With ωB97M-V/C-PCM//B3LYP-D4, we obtain for the Ti–N bond-breaking reaction of Ti(OH)3-NHTi(OH)3 (a cluster representing an oxidized titanium nitride surface) with Cl⁻ in water (pathway with the entering group first bound to the metal, at 1 M etchant with 3 more explicit waters) (remark: this method missed its lab check; includes the metal's uptake of water; the metal may hold too few waters; forms with a further bridge, which can be much lower, were left out) a Gibbs free energy of the reactant complex relative to the separated reactants at 25 °C of -33.6 kJ/mol, a free energy of the Ti–Cl bond-forming transition state TS1 relative to the isolated reactants at 25 °C of -14.6 kJ/mol, a free energy at 25 °C of the intermediate with the bond unbroken and a new non-aqua ligand on the metal centre, relative to the isolated reactants of -22.3 kJ/mol, a ΔG of TS2 vs. separated reactants (Ti–N cleavage, 25 °C) of -2.9 kJ/mol and a G(product complex) − G(separated reactants) at 25 °C of -84.5 kJ/mol.

Calculations on the aqueous cleavage of the Si-N bond of Si(NHSiH3)F2-NHSiH3 (a cluster model of silicon nitride) by HF with HCl (3 further explicit waters, etchant at 1 mol/L, its parts already together, associative path) with ωB97M-V/SMD//B3LYP-D4 (remark: this method missed its lab check) yield a Gibbs free energy of the reactant complex relative to the separated reactants at 25 °C of 28.3 kJ/mol, a Gibbs energy of activation for TS1 measured from the separated reactants (Si-F formation and H transfer, 25 °C) of 39.7 kJ/mol, a free energy of intermediate 1 (adduct) at 25 °C with respect to the separated reactants of -17.0 kJ/mol, a ΔG of the second intermediate vs. separated reactants (adduct, 25 °C) of -16.7 kJ/mol, a Gibbs energy ΔG at 25 °C of transition state 2 (2 hydrogen transfers) referenced to infinitely separated reactants of -1.1 kJ/mol and a G(INT3, adduct) − G(separated reactants) at 25 °C of -15.2 kJ/mol.